[LDA] tetragonal BeLiAgGeS4 [I-4]: E_form = -0.75 eV per atom
[SevenNet-l3i5 (machine-learned potential)] tetragonal indium gallium phosphide InGa4P5 [I-4m2]: E_form = -0.37 eV per atom
[LDA] orthorhombic In4NSb3 [Pmm2] (remark: doubtful: it includes the strain energy of another functional's geometry): E_form = 0.06 eV per atom
[optB88-vdW] tetragonal yttrium chromium silicide YCrSi [P4/nmm] (remark: not the ground state; doubtful): E_form = -0.39 eV per atom
[r2SCAN] trigonal barium strontium sulfide Ba2SrS3 [P-3m1]: E_form = -2.45 eV per atom
[PBEsol] Cs3Rb5S4 [Pm]: E_form = -1.03 eV per atom
[PBEsol] monoclinic barium gallium telluride Ba2GaTe4 [P21/m]: E_form = -1.14 eV per atom
[PBEsol] orthorhombic Ga3BP3Sb [Amm2]: E_form = -0.19 eV per atom
[r2SCAN] CoGa2Al6 [P-62m]: E_form = -0.13 eV per atom
[rVV10] P2Sb2S3 [R-3m]: E_form = 0.10 eV per atom
[HSE06] monoclinic intermetallic Nb5Ta [C2/m]: E_form = 0.00 eV per atom
[HSE06] monoclinic intermetallic Mg3Pt6Co2Ni [C2/m] (remark: doubtful: the cell isn't fully relaxed): E_form = -0.71 eV per atom
[PBEsol] Ga4SeSTe4 [P1]: E_form = -0.38 eV per atom
[r²SCAN+SOC] Li2ThSnSe4 [P2/m]: E_form = -1.37 eV per atom
[revTPSS] LaRuRh2B [P4/mmm]: E_form = -0.47 eV per atom
[r2SCAN] rhombohedral CdHg2S2Se [R3m]: E_form = -0.41 eV per atom